Q: What does DFT-PBEsol give for the (100) surface of WTiSi2 (Imm2) (4.6 Å film)?
A: The vacuum work function is 4.12 eV.

Q: What does DFT-PBEsol give for the rock-salt tin arsenide (001) surface (8.6 Å thick)?
A: The vacuum work function is 4.26 eV.